DFT results

Q: What does r2SCAN+rVV10 give for α-SnO (P4/nmm) (remark: the crystal is unstable)?
A: The O2 release energy is 5.70 eV per molecule.

Task: estimate the DFT (r2SCAN) result for the (130) surface of CsGaOF2 (Pbcm).
Answer: γ_surf 0.24 J/m^2

Task: estimate the r2SCAN+rVV10 result for ordered Cd0.25Zn0.75S (No. 121).
Answer: K0 76 GPa

Task: estimate the r2SCAN+rVV10 result for the Th4Ge3Bi(100) surface (No. 221).
Answer: γ_surf 0.91 J/m^2

Q: What does DFT (r2SCAN) give for Cu3Ga2IrO6 (C2/m)?
A: The heat of formation is -1.21 eV atom⁻¹.

Q: What does DFT-PBEsol give for the CsCl-type RhIn(210) surface (No. 221)?
A: The γ_surf is 1.54 J/m^2.

Q: What does DFT (r2SCAN) give for KGdRu3GeSi2 (P4/nmm) (remark: the magnetic order is undecided)?
A: The magnetization M is 0.89 μB per atom.

Task: estimate the hybrid DFT (HSE06) result for BaSnO2 (No. 15).
Answer: calculated min. direct gap 2.80 eV and bandgap calculated with spin–orbit coupling (SOC) 2.73 eV

Q: What does hybrid DFT (HSE06) give for Lu2O2Te (No. 139)?
A: The calculated min. direct gap is 2.88 eV.

Task: estimate the r2SCAN+rVV10 result for Rb2LiCuMg2Te4 (No. 21).
Answer: V/N 30.4 A^3/atom

Task: estimate the r2SCAN+rVV10 result for Li2Mo3Te4 (No. 2).
Answer: density 6.72 g/cm^3, energy above the convex hull of competing phases 24 meV atom⁻¹ and cohesive energy Ec 4.03 eV atom⁻¹

Task: estimate the DFT (r2SCAN) result for the Ca3IrN(130) surface (No. 63).
Answer: γ_surf 0.66 J/m^2

Q: What does vdW-DF3-opt2 give for CaSb2Br2 (R-3m)?
A: The density is 4.36 g/cm^3 and the energy above the convex hull of competing phases is 55 meV atom⁻¹.

Q: What does DD-r2SCANH with spin-orbit coupling give for Zn2GaSbN4 (Pna21)?
A: The calculated VBM–CBM gap is 2.12 eV.

Q: What does the study of doping limits (r2SCAN+rVV10, against HSE06's band edges) give for HgCd2Se3 (No. 9)?
A: The n-type doping limit below the CBM is -0.62 eV, the EF − EV at the p-type doping limit is -0.06 eV and the minimum of the electron and hole doping limits is -0.62 eV.

Q: What does DFT (r2SCAN) give for Sr2Pt (No. 62)?
A: The magnetization M is 0.00 μB per atom.